First-principles data

| Formula | Space group | Case | Method | Electronic density of states near the Fermi level (within about 0.4 eV) [states/eV per atom] |
|---|---|---|---|---|
| TaNbMo4P6 | P-6m2 | As substituting for P (next to 3 Mo and 3 Ta), 1 in 18 | DFT-PBEsol | 0.434 |